DFT results

Task: estimate the GGA-PBEsol result for Ca and Hf co-doped wurtzite GaN (16.7% and 16.7% of cation sites, respectively) (zero external stress, single Ga32Ca8Hf8N48 SQS cell, concerted ferroelectric switching via layered hexagonal geometry) (remark: the same calculation in r2SCAN+rVV10 missed its lab check; real films switch at far lower fields).
Answer: intrinsic coercive field from the path's steepest slope (forward) 20.3 MV/cm and intrinsic coercive field from the path's steepest slope (backward) 20.5 MV/cm